compound	space group	system	method	calculated Kane parameter E$_{p}$ for the transition across the lowest direct bandgap [eV]
Hf1 Mn1 O3	R3c, #161	gap: HSE06, wavelength: 589, thickness: 500	r2SCAN+U	0.46
diopside (CaMgSi2O6)	C2/c	gap: HSE06, wavelength: 589, thickness: 500	r2SCAN+rVV10	1.63
Li2 Ni23 O24	P2/m, #10	gap: HSE06, wavelength: 589, thickness: 500	r2SCAN+U	0.00
Fe2 Mg1 O3	C2/c, #15	gap: HSE06, wavelength: 589, thickness: 500	r2SCAN+U	0.01
B1 Mg1 O3 Rb1	P2$_{1}$3, #198	gap: HSE06, wavelength: 589, thickness: 500	r2SCAN	0.00
Al2 Cd2 O5	Cc, #9	gap: HSE06, wavelength: 589, thickness: 500	r2SCAN	0.00
Ca3 Cu1 Li8 N12 P3 Sr3	P2$_{1}$, #4	gap: HSE06, wavelength: 589, thickness: 500	r2SCAN	0.02
Hf2 O10 Pb3	Pbcn, #60	gap: G0W0, wavelength: 589, thickness: 500	r2SCAN	0.32
Cd3 Hf4 Mg5 O16	C2, #5	gap: HSE06, wavelength: 589, thickness: 500	r2SCAN+rVV10	6.26
Bi12 O20 Ru1	R3, #146	gap: HSE06, wavelength: 589, thickness: 500	r2SCAN	0.11
Ce2 O9 Sr6	Cmcm, #63	gap: HSE06, wavelength: 589, thickness: 500	r2SCAN	0.03
Au2SiS3	P-1	gap: HSE06, wavelength: 589, thickness: 500	r2SCAN+rVV10	0.69
Cd5 Mg7 O12	P$\bar{3}$m1, #164	gap: HSE06, wavelength: 589, thickness: 500	r2SCAN	0.00
Be1 Ca1 Cd1 F4 O4 S1	I$\bar{4}$m2, #119	gap: HSE06, wavelength: 589, thickness: 500	r2SCAN	0.00
Ag3 Ge2 Na1 O6	P6$_{3}$22, #182	gap: HSE06, wavelength: 589, thickness: 500	r2SCAN	0.00
Cd1 O6 Pd1 Sn2	Cmmm, #65	gap: HSE06, wavelength: 589, thickness: 500	r2SCAN+rVV10	0.00